Simulation summary

Li₃AlGa₂S₆ (lithium aluminum gallium sulfide) (No. 5), isolated sheet, 3 layers by LDA → E_vac − E_CBM 4.9 eV